crystal  symmetry  case  theory  result
GeSi2O6  C222  -0.5% biaxial strain in the (001) plane  DFT-PBEsol  calculated smallest direct gap 4.411 eV
Fe2LiNaP2  P4mm  -  DFT-PBE  calculated E_g 0.00 eV